bixbyite indium sesquioxide (Ia-3), calcium-on-indium substitution, charge +1, spin 1, on the In site with 6 O at a mean 2.18 Å, about Ci symmetry, nucleus: In with 6 O at 2.12 to 2.32 Å, 4.81 Å from the atom with the most spin, mean of 2 alike
functional: DD-PBE0 on HSE06 geometries
remark: a lower, rearranged state exists; the isotropic part lacks core polarization
isotropic hyperfine coupling constant a_iso for ¹¹⁵In: -29.9 MHz
axial component of the ¹¹⁵In hyperfine tensor, (A∥ − a_iso)/2: 0.73 MHz